{"formula": "Ga₃CuSr₂", "sg": "No. 69", "xc": "r²SCAN", "bulk modulus [GPa]": 47}
{"formula": "ThPr(011̄2)", "sg": "No. 166", "xc": "r²SCAN", "γ_surf [J m⁻²]": 1.0}
{"formula": "FeAs(112̄2)", "sg": "No. 194", "xc": "r²SCAN", "γ_surf [J m⁻²]": 0.9}
{"formula": "NiGeSb(010)", "sg": "No. 61", "xc": "r²SCAN", "remark": "on (010), O next to Ge, H to Sb", "energy barrier for dissociating gaseous H₂O on the surface (r²SCAN) [eV]": 0.62, "dissociation barrier of adsorbed H₂O (r2SCAN) [eV]": 0.82, "ETS for H₂O dissociation in r2SCAN [eV]": 0.616, "adsorption energy ΔE_ads of H₂O dissociated into neighboring fragments, calculated with r2SCAN [eV]": 0.46}
{"formula": "PdCu3Ga8", "sg": "Pm-3m", "xc": "r²SCAN", "magnetic moment per atom [μ_B/atom]": 0.0}
{"formula": "In₁₅CuSb₈P₈", "sg": "No. 5", "xc": "r2SCAN+rVV10", "magnetic moment per atom [μ_B/atom]": 0.0}
{"formula": "weberite-type Na₂Te₂O₇", "xc": "r²SCAN", "bulk modulus [GPa]": 112}
{"formula": "Cu₄Y₃Si₄(121)", "sg": "No. 71", "xc": "r²SCAN", "vacuum work function [eV]": 3.9}
{"formula": "Cu7TlP16", "sg": "P1", "xc": "r²SCAN", "calculated density [g/cm3]": 4.49, "decomposition energy (negative if stable) [meV per atom]": 77, "E_coh [eV atom⁻¹]": 3.57}
{"formula": "GaSiO₃(21̄1̄2)", "sg": "No. 162", "xc": "r²SCAN", "γ_surf [J m⁻²]": 1.3}
{"formula": "Ga2Ge2O7", "sg": "C2/c", "xc": "r²SCAN", "E_form [eV atom⁻¹]": -1.9}
{"formula": "Th4C2O", "sg": "R-3m", "xc": "r²SCAN", "magnetic moment per atom [μ_B/atom]": 0.0}
{"formula": "ReAg₂₄P₂₃S₂₄", "sg": "No. 8", "xc": "r²SCAN", "E_form [eV atom⁻¹]": -0.1}
{"formula": "CeSiO", "sg": "R-3m", "xc": "r²SCAN", "remark": "the magnetic order is undecided", "largest atom-resolved magnetic moment [Bohr magnetons]": 0.87, "spontaneous magnetization [T]": 0.00, "unsigned degree of spin polarisation at EF [%]": 0.00, "lowest energy among non-FM spin configurations, referenced to FM [meV per magnetic atom]": -3}
{"formula": "ZrScSe₆(001)", "sg": "No. 6", "xc": "r2SCAN+rVV10", "γ_surf [J m⁻²]": 0.2}
{"formula": "WPt", "sg": "Fd-3m", "xc": "r²SCAN", "E_form [eV atom⁻¹]": 0.1}
{"formula": "Bi₂ZnCa", "sg": "No. 139", "xc": "r2SCAN+rVV10", "calculated band-gap energy [eV]": 0.0}
{"formula": "V₃KSi₂O₉", "sg": "No. 194", "xc": "r2SCAN+U", "shear modulus G [GPa]": 64, "modulus of elasticity [GPa]": 162}
{"formula": "Ti₄GeSi₃", "sg": "No. 11", "case": "interstitial C atom (Cᵢ)", "xc": "r²SCAN", "binding energy Eb of one inserted C atom [eV]": -1.61, "relaxation volume Ω_rel of an interstitial carbon atom [Å^3]": 4.8, "Δμ_tot of the cell upon incorporation of a single C atom [Bohr magnetons]": 0.00}
{"formula": "Hf₄N", "sg": "No. 221", "xc": "r²SCAN", "magnetic moment per atom [μ_B/atom]": 0.0}
{"formula": "SrCaCd4", "sg": "Imm2", "xc": "r²SCAN", "bulk modulus [GPa]": 39}
{"formula": "Bi₄GeSe₄", "sg": "No. 164", "xc": "r2SCAN+rVV10", "calculated density [g/cm3]": 7.84, "decomposition energy (negative if stable) [meV per atom]": 62, "E_coh [eV atom⁻¹]": 3.05, "DOS at EF [per eV per atom]": 0.07}
{"formula": "TiCd₃Hg₈Te₁₂(010)", "sg": "No. 1", "xc": "r2SCAN+rVV10", "γ_surf [J m⁻²]": 0.3}
{"formula": "Lu₆N₅(101̄)", "sg": "No. 12", "xc": "r²SCAN", "vacuum work function [eV]": 2.3}